Simulation summary

Si-CH3-terminated amorphous SiO2 (4.1 groups per nm²), bis(ethylbenzene)molybdenum adsorbed, lateral cell area: 1.45 nm²
functional: optB88-vdW//r²SCAN+rVV10
remark: not checked against measurements; one patch of a glass that a learned potential made; the slab may have a lower form
energy of molecular adsorption, with negative values meaning bound: -0.96 eV

bare Ru(0001) slab, reaction Ru(tmm)(CO)3 → C7H5O3Ru* + H* (by C-H scission; Ru(tmm)(CO)3 = tricarbonyl(trimethylenemethane)ruthenium) at a full inhibitor layer of (dimethylamino)dimethyl(octyl)silane (bound by SiMe2(nOct)(NMe2) → SiC12H28N* + ½ H2; 1.9 per nm²), less one molecule per cell,, lateral cell area: 1.57 nm²
functional: rev-vdW-DF2//r²SCAN+rVV10
remark: not checked against measurements; the reference layer relaxed to a lower form
reaction energy before product desorption, relative to the separated reactants: -1.15 eV

bare W(110) slab, reaction Hf(NMe2)4 → C8H23HfN4* + H* (by C-H scission; Hf(NMe2)4 = tetrakis(dimethylamido)hafnium) at a full inhibitor layer of butanethiol (bound by BuSH → C4H9S* + ½ H2; 6.1 per nm²), A = 1.48 nm², P = 10 Pa
functional: transition-state theory on rev-vdW-DF2//r²SCAN+rVV10
remark: not checked against measurements; from a constrained structure, not a true saddle; with estimated vibrations
k_B T² d ln k/dT for the reaction from the adsorbed state at 250 °C: 7.24 eV
base-10 logarithm of the unimolecular rate constant from the adsorbed state in s⁻¹ at 250 °C: -61.2
log10 of the reaction probability at 250 °C: -77.4

bare (100) face of TiN, reaction [C4H9S]* + InMe3 → Me* + [C4H9S]InMe2 (InMe3 = trimethylindium) at a full inhibitor layer of butanethiol (bound by BuSH → C4H9S* + ½ H2; 5.6 per nm²), lateral cell area: 1.78 nm²
functional: rev-vdW-DF2//r²SCAN+rVV10
remark: not checked against measurements; in the adsorbed product the ligand only bridges to the surface; other bonds change too; the reference layer relaxed to a lower form
reaction energy before product desorption, relative to the separated reactants: 1.42 eV

Si(100)-(2×1), with one H on each dimer atom, carrying the product of Ru(PhEt)(Et-chd) → Ru(PhEt)* + Et-chd, reaction RuH(PhEt)* + H2 → RuH(H2)* + PhEt, lateral cell area: 1.18 nm²
functional: r²SCAN+rVV10
remark: not checked against measurements; the precursor's own reaction is doubtful
reaction energy including product desorption, relative to the separated reactants: 1.77 eV

amorphous HfO2 surface with 6.7 OH per nm², after dissociative adsorption Mo(cht)(CO)3 → Mo(cht)(CO)2* + CO, reaction Mo(cht)(CO)2* + H2 → MoH(CO)2(cht·H)*, lateral cell area: 1.19 nm²
functional: r²SCAN+rVV10
remark: not checked against measurements; one patch of a glass that a learned potential made; the precursor's own reaction is doubtful; the reference surface relaxed to a lower form; the surface rearranged as it relaxed
energy change from isolated reactants to adsorbed products, surface annealed: 0.24 eV

bare Cu(111) slab, bis(2,4-dimethylpentadienyl)ruthenium adsorbed on a full inhibitor layer of aniline (bound by aniline → C6H6N* + ½ H2; 5.4 per nm²), lateral cell area: 1.48 nm²
functional: r²SCAN+rVV10
remark: not checked against measurements
energy of molecular adsorption, with negative values meaning bound: -0.52 eV

NiSi(010) without adsorbates, in the Pnma convention that takes b as the shortest axis, bis(ethylcyclopentadienyl)ruthenium adsorbed on a full inhibitor layer of aniline (bound by aniline → C6H6N* + H*; 2.7 per nm²), lateral cell area: 1.13 nm²
functional: r²SCAN+rVV10
remark: the slab has a lower form
shortest H···H distance between the molecule and an inhibitor: 2.21 Å
vertical distance of the precursor's Ru above the undisturbed layer's highest heavy atom: 1.3 Å
net Bader charge of the adsorbed molecule: -0.01 e

bare Mo(110) slab, (tert-butylimido)tris(dimethylamido)tantalum adsorbed on a full inhibitor layer of butanethiol (bound by BuSH → C4H9S* + ½ H2; 5.9 per nm²), less one molecule per cell,, A = 1.54 nm², P = 10 Pa
functional: transition-state theory on r²SCAN+rVV10
remark: not checked against measurements; its electronic state is in doubt; with estimated vibrations
log10(equilibrium coverage) of the molecularly adsorbed species at 250 °C, as a fraction of sites and with reactions neglected: -10.4